| Compound | Symmetry | Case | Method | Remark | Result |
|---|---|---|---|---|---|
| H_i in a-In-Ga-Zn-O (In:Ga:Zn = 2:1:3) | - | site-averaged | DD-PBE0 | a learned potential made the glass; not checked against measurements; leaves out levels buried in the valence band, so may be too shallow; some of its traps are shallow in r2SCAN, and may ionise in a larger cell | filled Kohn-Sham defect level relative to the conduction band minimum (charge -1, as a hydroxyl beside two trapped electrons) -1.41 eV |
| bare C54-TiSi2(001) | - | MoCl5 adsorbed on a full inhibitor layer of butanal (bound by butanal → C4H7O* + H*; 3.8 per nm²), less one molecule per cell,, 1.57 nm² cell | rev-vdW-DF2//r2SCAN+rVV10 | not checked against measurements; a better pose may have been missed; the slab has a lower form | molecular adsorption energy (negative if bound) -1.67 eV |
| neutral loss of CF3 on electron ionization of gaseous Ti(CF3)Cl3 (products: TiCl3⁺ + CF3 + 2 e⁻) | - | - | ωB97M-V//ωB97X-D3(BJ) | not checked against measurements | thermochemical threshold energy at 0 K 11.07 eV |
| bilayer heterojunction with a MoS2 top layer and a polar CuBiP2S6 bottom layer | - | (2×2)/(1×1) supercell, lattice mismatch taken up by the polar layer, its dipole and Cu side facing MoS2 | HSE06 on r2SCAN+rVV10 geometries | not checked against measurements | valence band offset (MoS2's edge minus the polar layer's) 0.325 eV; valence band edge of MoS2 relative to the vacuum below the polar layer -6.532 eV; conduction band edge of MoS2 relative to the vacuum below the polar layer -4.463 eV |
| hydroxylated monoclinic ZrO2(-111) with 4.5 bridging OH nm⁻² | - | reaction [C4H11O3P]* + Ru(tmm)(CO)3 → [C4H11O3P]Ru(tmm)(CO)2* + CO (Ru(tmm)(CO)3 = tricarbonyl(trimethylenemethane)ruthenium) at a full inhibitor layer of butylphosphonic acid (bound by BuPO3H2 + OH* → PC4H10O3* + H2O; 4.5 per nm²), less one molecule per cell,, cell footprint 1.33 nm² | r2SCAN+rVV10 | not checked against measurements; from a constrained structure, not a true saddle; the reference layer relaxed to a lower form | transition-state energy (relative to the separated reactants) 1.85 eV; activation barrier (from the adsorbed state) 2.44 eV |
| 4H-SiC | P63mc | C on Si's site next to a vacancy of Si, 4H polytype, charge -2, spin 1, on the hexagonal site of Si and the quasi-cubic site of Si, about C1 symmetry, nucleus: C with 3 Si at 1.80 to 1.81 Å, 3.39 Å from the atom with the most spin | PBEsol on HSE06 geometries | - | isotropic ¹³C hyperfine coupling a 31.9 MHz; axial ¹³C hyperfine coupling b (A∥ = a + 2b) 15.2 MHz; net spin on the atom (in its Voronoi cell) 0.352 electrons |
| beta-silicon nitride | P63/m, hexagonal | Ge(Si)–O(N) complex, charge -1, Cs symmetry, atom: the defect's O, with 2 Si as neighbours | DFT-r2SCAN | - | bond angle Si-O-Si 132 degrees |
| gaseous hexacarbonylchromium (Cr(CO)6) | - | Cr atom (bonded to 6 C), gas phase, single molecule | PBEsol ΔSCF on r2SCAN+rVV10 geometries | its calibration, in a metal, may not carry over; less sure for a transition metal in a compound | core-level Cr 2p3/2 binding energy (from the vacuum level, calibrated to one measured line) 581.70 eV |